Calculated properties

We ran LC-ωPBE-D3(BJ)/SMD//B3LYP-D4 on the reaction of aqueous F⁻ and NH$_4$⁺ with Si(SiH$_3$)$_2$(OH)-H that breaks its Si-H bond (a cluster representing silicon) (3 extra explicit H2O, [preassociated etchant] = 1 M, associative mechanism) (remark: this method missed its lab check) and found that its Gibbs free energy barrier at 25 °C (largest rise from the reactants or any preceding minimum) is 78.4 kJ/mol and its log10 of the per-bond transition state theory rate in s⁻¹ at 25 °C with 1 M preformed etchant complex is -0.9.